Simulation summary

monoclinic HfO2, Ti_Hf, charge state q = 0 by GGA-PBEsol => d(Ti–O) for the 4th nearest O atom 2.10 Å, spring constant along the line from titanium to the 4th closest oxygen atom 0.0 eV/Å², d(Ti–O) for the 5th nearest O atom 2.12 Å, spring constant along the line from titanium to the 5th closest oxygen atom 0.2 eV/Å², d(Ti–O) for the 6th nearest O atom 2.23 Å, spring constant along the line from titanium to the 6th closest oxygen atom -1.4 eV/Å²